Computed values

- orthorhombic Ca2MgNi2(100) surface (Immm), 8.3 Å thin film: GGA-PBEsol surface energy γ 1.01 J/m²
- WCo5 (P-62m), (10-10) surface, 11.3 Å film: MACE-MPA-0 (machine-learned potential) surface energy γ 2.95 J/m²
- monoclinic Ca5Se6Sr(010) surface (C2/m), 12.6 Å thin film: HISS (remark: doubtful: it includes the strain energy of another functional's geometry) surface energy γ 0.90 J/m²
- tetragonal Pd2ScY(110) surface (P4/mmm), 9.5 Å thin film: r²SCAN+rVV10 (remark: doubtful: it includes the strain energy of another functional's geometry) surface energy γ 1.31 J/m²